DFT results

Crystal	Space group	Theory	Result
CaYO(BO3)	Pnma	r2SCAN	energy above hull (E_hull) 0.0 meV/atom; cohesive energy (E_coh) 6.78 eV/atom; ρ 3.77 g/cc
monoclinic CuF2	-	r2SCAN	specific heat capacity at constant volume cV (T = 298 K) 0.625 J/(g K)